First-principles data

Calculations on the reaction Si2H6* → SiH3SiH2* + H* on Si-terminated CoSi2(111) precovered with 5.4 SiCl per nm² (lateral cell area: 1.12 nm²) with rev-vdW-DF2 yield a d_TS(Si-H), breaking bond of 1.77 Å, an imaginary frequency of the transition state (magnitude, rigid slab) of 744 1/cm, a net Bader charge on the adsorbate in the activated complex of -0.19 e and a ΔZPE‡ (forward) of -0.07 eV.

With rev-vdW-DF2, we obtain for cyclo[CH(SiH2)CHCHCHCH]* → cyclo[CH(SiH)CHCHCHCH]* + H* on Si-terminated C54-TiSi2(111) a d_TS(Si-H), breaking bond of 2.20 Å, an imaginary frequency of the transition state (magnitude, rigid slab) of 79 1/cm, a net Bader charge on the adsorbate in the activated complex of -0.62 e and a ΔZPE‡ (forward) of -0.06 eV.